Calculated properties

Ti4C3N [R-3m], -0.75% isotropic strain within the (0001) plane; PBE; out-of-plane strain ε⊥ for the (0001) orientation: 0.377 %
Cs2AgCoF6 [Fm-3m]; LDA (remark: doubtful: the average over energy may be far from the value at the Fermi level itself, and can even change the other way); DOS within ~0.2 eV of EF: 0.991 states/eV per atom
Ba2AgAuBi2 [P-6m2], -1% strain applied along the [0001] axis; LDA; strain energy per atom: 0.503 meV/atom; uniaxial normal stress (compression negative): -0.430 GPa
montroydite (mercuric oxide); PBE+D3; average electron effective mass: 1.12 m0